First-principles data

crystal; symmetry; case; method; d_min(I-Ru) [angstrom]; d_min(I-Si) [angstrom]; I–vacancy distance (vacancy on the nearest ideal Si site) [angstrom]
RuSi; Pm-3m; V_Si–I complex, I next to 8 Ru and 6 Si; r²SCAN; 2.60; 3.02; 0.00